DFT results

| compound | system | functional | remark | mean CN_eff(Lu) | average nearest-neighbor bond length of Lu [Å] | mean net atomic charge of Lu from Bader analysis [e] | minimum distance between lutetium atoms [Å] | shortest Lu–vacancy distance d(Lu–V_O) [Å] | average change in host bond vectors far from the dopant sites [Å] |
|---|---|---|---|---|---|---|---|---|---|
| isolated slab with 6 metal-atom layers built from bulk ferroelectric Pca21 Hf₀.₅Zr₀.₅O₂ in the (100) orientation | polar axis ∥ c, Hf–Zr alternating planes, 1×2 cell, bare, 2 Lu on Hf and 1 V_O per 51 Å² cell, dopants at the outermost cation layer of the lower-vacuum-level face (as found before doping) | r2SCAN+rVV10 | not checked against measurements; the doped film is only metastable | 4.25 | 2.079 | 2.05 | 3.74 | 2.32 | 0.01 |